At the r2SCAN+U level, orthorhombic Cu<sub>2</sub>OF<sub>2</sub> (Fddd) shows a nearest-neighbour bond length d(Cu–O) of 1.90 angstrom and a nearest-neighbour bond length d(Cu–F) of 1.94 angstrom.
At the r2SCAN+rVV10 level, monoclinic C<sub>6</sub>H<sub>12</sub>N<sub>2</sub>O<sub>8</sub> (P2<sub>1</sub>/c) shows a nearest-neighbour bond length d(H–N) of 1.03 angstrom, a nearest-neighbour bond length d(C–H) of 1.09 angstrom, a nearest-neighbour bond length d(H–O) of 1.09 angstrom and a nearest-neighbour bond length d(C–O) of 1.23 angstrom.
According to r2SCAN, orthorhombic CaMgAg (Pnma) has a nearest-neighbour bond length d(Mg–Ag) of 2.86 angstrom and a nearest-neighbour bond length d(Ca–Ag) of 3.19 angstrom.
According to r2SCAN, monoclinic Pm<sub>5</sub>Re<sub>2</sub>O<sub>12</sub> (C2/m) has a nearest-neighbour bond length d(Re–O) of 1.95 angstrom and a nearest-neighbour bond length d(Pm–O) of 2.32 angstrom.
According to r2SCAN, tetragonal Sr<sub>5</sub>AuZn<sub>2</sub> (I4/mcm) has a nearest-neighbour Zn–Zn distance of 2.43 angstrom, a nearest-neighbour bond length d(Sr–Zn) of 3.23 angstrom and a nearest-neighbour bond length d(Sr–Au) of 3.41 angstrom.
At the r2SCAN level, SrAlSnH (P3m1) shows a nearest-neighbour bond length d(Al–H) of 1.72 angstrom, a nearest-neighbour bond length d(Sr–H) of 2.64 angstrom and a nearest-neighbour bond length d(Al–Sn) of 2.68 angstrom.
At the r2SCAN level, orthorhombic Sc<sub>2</sub>ZrZn<sub>5</sub> (Amm2) shows a nearest-neighbour bond length d(Sc–Zn) of 2.68 angstrom, a nearest-neighbour Zn–Zn distance of 2.69 angstrom and a nearest-neighbour bond length d(Zr–Zn) of 2.82 angstrom.
At the r2SCAN level, tetragonal Sc<sub>2</sub>V<sub>2</sub>Ge<sub>2</sub>N (I4/mmm) shows a nearest-neighbour bond length d(V–N) of 1.99 angstrom, a nearest-neighbour bond length d(Sc–N) of 2.23 angstrom and a nearest-neighbour bond length d(V–Ge) of 2.74 angstrom.
According to r2SCAN, monoclinic Mg<sub>2</sub>Cu<sub>2</sub>Si (C2/c) has a nearest-neighbour bond length d(Cu–Si) of 2.37 angstrom and a nearest-neighbour bond length d(Mg–Cu) of 2.71 angstrom.
At the r2SCAN level, monoclinic Mg<sub>2</sub>GaSi (P2<sub>1</sub>/m) shows a nearest-neighbour bond length d(Ga–Si) of 2.46 angstrom, a nearest-neighbour bond length d(Mg–Ga) of 2.69 angstrom and a nearest-neighbour bond length d(Mg–Si) of 2.71 angstrom.
According to r2SCAN+rVV10, hexagonal K<sub>2</sub>HgZnAs<sub>2</sub> (P-6m2) has a nearest-neighbour bond length d(Hg–As) of 2.54 angstrom, a nearest-neighbour bond length d(Zn–As) of 2.54 angstrom and a nearest-neighbour bond length d(K–Zn) of 3.53 angstrom.
According to r2SCAN, La4Pa3ZrN8 (R-3m) has a nearest-neighbour bond length d(Zr–N) of 2.33 angstrom, a nearest-neighbour bond length d(Pa–N) of 2.36 angstrom and a nearest-neighbour bond length d(La–N) of 2.71 angstrom.
At the r2SCAN+rVV10 level, orthorhombic FrAuPaTe<sub>3</sub> (Cmcm) shows a nearest-neighbour bond length d(Au–Te) of 2.75 angstrom, a nearest-neighbour bond length d(Pa–Te) of 3.08 angstrom and a nearest-neighbour bond length d(Fr–Te) of 3.86 angstrom.
At the r2SCAN level, orthorhombic Zr<sub>3</sub>Ir<sub>2</sub>CuZnAl<sub>2</sub> (Amm2) shows a nearest-neighbour bond length d(Cu–Al) of 2.49 angstrom, a nearest-neighbour bond length d(Cu–Zn) of 2.51 angstrom, a nearest-neighbour bond length d(Ir–Al) of 2.70 angstrom and a nearest-neighbour bond length d(Zr–Ir) of 2.76 angstrom.
According to r2SCAN+U, CaCuO2 (P21/m) has a nearest-neighbour bond length d(Cu–O) of 1.87 angstrom and a nearest-neighbour bond length d(Ca–O) of 2.25 angstrom.
According to r2SCAN, orthorhombic HfZn<sub>2</sub>Al<sub>3</sub> (Cmmm) has a nearest-neighbour bond length d(Zn–Al) of 2.76 angstrom and a nearest-neighbour bond length d(Hf–Al) of 2.81 angstrom.
According to r2SCAN, trigonal YCu<sub>2</sub>ScO<sub>4</sub> (P-3m1) has a nearest-neighbour bond length d(Cu–O) of 1.81 angstrom, a nearest-neighbour bond length d(Sc–O) of 2.17 angstrom and a nearest-neighbour bond length d(Y–O) of 2.24 angstrom.
At the r2SCAN level, orthorhombic NaCl<sub>3</sub> (Pnma) shows a nearest-neighbour Cl–Cl distance of 2.14 angstrom and a nearest-neighbour bond length d(Na–Cl) of 2.80 angstrom.
At the r2SCAN level, orthorhombic LiTlPu<sub>2</sub>O<sub>8</sub> (Cmmm) shows a nearest-neighbour bond length d(Pu–O) of 1.86 angstrom, a nearest-neighbour bond length d(Tl–O) of 2.04 angstrom and a nearest-neighbour bond length d(Li–O) of 2.06 angstrom.
According to r2SCAN, monoclinic SrCaCoN<sub>2</sub> (C2/m) has a nearest-neighbour bond length d(Co–N) of 1.80 angstrom, a nearest-neighbour bond length d(Ca–N) of 2.36 angstrom and a nearest-neighbour bond length d(Sr–N) of 2.55 angstrom.
According to r2SCAN, monoclinic CuHgPuO<sub>5</sub> (C2/c) has a nearest-neighbour bond length d(Pu–O) of 1.87 angstrom, a nearest-neighbour bond length d(Cu–O) of 1.90 angstrom and a nearest-neighbour bond length d(Hg–O) of 2.02 angstrom.
At the r2SCAN level, orthorhombic Tm<sub>2</sub>CrS<sub>4</sub> (Pca2<sub>1</sub>) shows a nearest-neighbour bond length d(Cr–S) of 2.43 angstrom and a nearest-neighbour bond length d(Tm–S) of 2.62 angstrom.
At the r2SCAN level, NiPt12Cu6 (R-3) shows a nearest-neighbour bond length d(Pt–Cu) of 2.66 angstrom and a nearest-neighbour bond length d(Ni–Pt) of 2.71 angstrom.
At the r2SCAN level, monoclinic Sc<sub>6</sub>GaAs<sub>2</sub>Se<sub>3</sub> (C2/m) shows a nearest-neighbour bond length d(Sc–Ga) of 2.68 angstrom, a nearest-neighbour bond length d(Sc–As) of 2.69 angstrom and a nearest-neighbour bond length d(Sc–Se) of 2.77 angstrom.
According to r2SCAN+rVV10, tetragonal KNaTl<sub>2</sub>Cl<sub>8</sub> (I-4) has a nearest-neighbour bond length d(Tl–Cl) of 2.46 angstrom, a nearest-neighbour bond length d(Na–Cl) of 2.94 angstrom and a nearest-neighbour bond length d(K–Cl) of 3.07 angstrom.
According to r2SCAN, cubic HfFe<sub>4</sub>Au (F-43m) has a nearest-neighbour Fe–Fe distance of 2.44 angstrom, a nearest-neighbour bond length d(Fe–Au) of 2.88 angstrom and a nearest-neighbour bond length d(Hf–Fe) of 2.88 angstrom.
According to r2SCAN, Ra3Pb(SO4)4 (Pm) has a nearest-neighbour bond length d(S–O) of 1.46 angstrom, a nearest-neighbour bond length d(Pb–O) of 2.70 angstrom and a nearest-neighbour bond length d(Ra–O) of 2.77 angstrom.
At the r2SCAN+U+rVV10 level, monoclinic VBr<sub>3</sub> (C2/c) shows a nearest-neighbour bond length d(V–Br) of 2.51 angstrom.
At the r2SCAN level, rhombohedral Zr<sub>2</sub>Cu<sub>2</sub>Zn<sub>15</sub> (R-3m) shows a nearest-neighbour Zn–Zn distance of 2.47 angstrom, a nearest-neighbour Cu–Cu distance of 2.58 angstrom and a nearest-neighbour bond length d(Zr–Cu) of 2.96 angstrom.
According to r2SCAN+rVV10, orthorhombic Ba<sub>3</sub>Bi<sub>2</sub>O (Pbam) has a nearest-neighbour bond length d(Ba–O) of 2.50 angstrom and a nearest-neighbour Bi–Bi distance of 3.02 angstrom.
At the r2SCAN level, cubic LaAu<sub>4</sub>Sn<sub>12</sub> (Im-3) shows a nearest-neighbour bond length d(Au–Sn) of 2.74 angstrom and a nearest-neighbour bond length d(La–Sn) of 3.66 angstrom.
According to r2SCAN+rVV10, orthorhombic CsNaTl<sub>2</sub>Cl<sub>4</sub> (Imma) has a nearest-neighbour bond length d(Na–Cl) of 2.89 angstrom, a nearest-neighbour bond length d(Tl–Cl) of 3.11 angstrom and a nearest-neighbour bond length d(Cs–Cl) of 3.28 angstrom.